| crystal | case | theory | remark | Bader atomic charge q(Ir) in the electronic ground state [e] | final-state partial charge on Ir from Bader analysis, including the charge of the core hole [e] |
|---|---|---|---|---|---|
| adsorbate-free Ir(111) | surface Ir atom (bonded to 9 Ir, and to S of the adsorbate; 0.2 Å above the adsorbate-free surface's top heavy atom) beside intact adsorbed SF4, coverage 0.98 per nm² | r2SCAN on r2SCAN+rVV10 geometries | at best metastable, as a reacted form is lower | -0.01 | -0.16 |